## Na₃Sb₃O₆(AsO₄)₂ (P2₁/c, monoclinic)
r2SCAN meta-GGA results
mean Bader basin volume (Na): 8.9 Å³
mean Bader basin volume (Sb): 8.8 Å³
mean Bader basin volume (As): 7.8 Å³
mean Bader basin volume (O): 15.2 Å³

## SrCaCuSe₃ (Cmcm, orthorhombic)
r²SCAN+rVV10 results
mean Bader basin volume (Sr): 19.2 Å³
mean Bader basin volume (Ca): 13.2 Å³
mean Bader basin volume (Cu): 14.4 Å³
mean Bader basin volume (Se): 33.3 Å³

## LaBiO₃ (R3̄, rhombohedral)
r2SCAN meta-GGA results
mean Bader basin volume (La): 19.7 Å³
mean Bader basin volume (Bi): 21.1 Å³
mean Bader basin volume (O): 15.2 Å³

## La2Pt4ZnAl3 (P-4m2)
r2SCAN meta-GGA results
mean Bader basin volume (La): 21.2 Å³
mean Bader basin volume (Pt): 29.2 Å³
mean Bader basin volume (Zn): 13.8 Å³
mean Bader basin volume (Al): 7.3 Å³

## Sc₃Cu₂Zn₃ (P6̄2m, hexagonal)
r2SCAN meta-GGA results
mean Bader basin volume (Sc): 11.6 Å³
mean Bader basin volume (Cu): 19.8 Å³
mean Bader basin volume (Zn): 20.9 Å³

## Na₂SrTa₂O₇ (I4/mmm, tetragonal)
r2SCAN meta-GGA results
mean Bader basin volume (Na): 9.4 Å³
mean Bader basin volume (Sr): 15.6 Å³
mean Bader basin volume (Ta): 8.9 Å³
mean Bader basin volume (O): 15.4 Å³

## Y₂Au₃InAl₄ (P4̄m2, tetragonal)
r2SCAN meta-GGA results
mean Bader basin volume (Y): 16.9 Å³
mean Bader basin volume (Au): 34.1 Å³
mean Bader basin volume (In): 24.9 Å³
mean Bader basin volume (Al): 9.7 Å³

## Tb3Fe5O12 (Ia-3d)
r²SCAN+U results
mean Bader basin volume (Tb): 13.4 Å³
mean Bader basin volume (Fe): 8.7 Å³
mean Bader basin volume (O): 13.0 Å³

## Sr₃Al₂Sb₄ (C2/m, monoclinic)
r²SCAN+rVV10 results
mean Bader basin volume (Sr): 21.4 Å³
mean Bader basin volume (Al): 11.7 Å³
mean Bader basin volume (Sb): 49.3 Å³

## AmB4O7 (Pmn21)
r2SCAN meta-GGA results
mean Bader basin volume (Am): 19.2 Å³
mean Bader basin volume (B): 1.2 Å³
mean Bader basin volume (O): 11.1 Å³

## LiBi₂IrO₆ (P2₁/c, monoclinic)
r2SCAN meta-GGA results
mean Bader basin volume (Li): 3.3 Å³
mean Bader basin volume (Bi): 17.4 Å³
mean Bader basin volume (Ir): 11.2 Å³
mean Bader basin volume (O): 12.9 Å³

## Zr6Rh5Ir (Immm)
r2SCAN meta-GGA results
mean Bader basin volume (Zr): 13.4 Å³
mean Bader basin volume (Rh): 21.5 Å³
mean Bader basin volume (Ir): 24.7 Å³

## Zr₃SnO₈ (I4̄2m, tetragonal)
r2SCAN meta-GGA results
mean Bader basin volume (Zr): 9.9 Å³
mean Bader basin volume (Sn): 10.2 Å³
mean Bader basin volume (O): 12.1 Å³

## Hf₂TiNiPd₃As₄ (Pm, monoclinic)
r2SCAN meta-GGA results
mean Bader basin volume (Hf): 13.6 Å³
mean Bader basin volume (Ti): 10.6 Å³
mean Bader basin volume (Ni): 12.9 Å³
mean Bader basin volume (Pd): 18.1 Å³
mean Bader basin volume (As): 20.7 Å³

## BaSrF₄ (I4₁/amd, tetragonal)
r2SCAN meta-GGA results
mean Bader basin volume (Ba): 23.7 Å³
mean Bader basin volume (Sr): 16.9 Å³
mean Bader basin volume (F): 16.2 Å³

## CoO(SO4) (C2/c)
r²SCAN+U results
mean Bader basin volume (Co): 7.2 Å³
mean Bader basin volume (S): 3.4 Å³
mean Bader basin volume (O): 13.8 Å³

## Ni₂PtCu₂Ga₂ (C2/m, monoclinic)
r2SCAN meta-GGA results
mean Bader basin volume (Ni): 11.3 Å³
mean Bader basin volume (Pt): 19.4 Å³
mean Bader basin volume (Cu): 11.1 Å³
mean Bader basin volume (Ga): 11.7 Å³

## Ba₂Au₂BiSb (P6̄m2, hexagonal)
r²SCAN+rVV10 results
mean Bader basin volume (Ba): 27.8 Å³
mean Bader basin volume (Au): 30.9 Å³
mean Bader basin volume (Bi): 36.2 Å³
mean Bader basin volume (Sb): 35.2 Å³

## Li₂YAcTe₄ (P2/m, monoclinic)
r²SCAN+rVV10 results
mean Bader basin volume (Li): 4.5 Å³
mean Bader basin volume (Y): 16.8 Å³
mean Bader basin volume (Ac): 26.4 Å³
mean Bader basin volume (Te): 49.1 Å³

## Na₃MnRh₃S₈ (R3̄m, rhombohedral)
r2SCAN meta-GGA results
mean Bader basin volume (Na): 9.3 Å³
mean Bader basin volume (Mn): 9.3 Å³
mean Bader basin volume (Rh): 14.1 Å³
mean Bader basin volume (S): 25.0 Å³

## ErCo₉Si₂ (I4₁/amd, tetragonal)
r2SCAN meta-GGA results
mean Bader basin volume (Er): 14.4 Å³
mean Bader basin volume (Co): 11.9 Å³
mean Bader basin volume (Si): 11.4 Å³

## HfCoAs2 (P4/nmm)
r2SCAN meta-GGA results
mean Bader basin volume (Hf): 13.4 Å³
mean Bader basin volume (Co): 11.5 Å³
mean Bader basin volume (As): 19.4 Å³

## ScTaFeRu (F4̄3m, cubic)
r2SCAN meta-GGA results
mean Bader basin volume (Sc): 9.4 Å³
mean Bader basin volume (Ta): 15.2 Å³
mean Bader basin volume (Fe): 15.4 Å³
mean Bader basin volume (Ru): 20.7 Å³

## CaIrSn (P4/nmm, tetragonal)
r²SCAN+rVV10 results
mean Bader basin volume (Ca): 14.6 Å³
mean Bader basin volume (Ir): 23.2 Å³
mean Bader basin volume (Sn): 30.5 Å³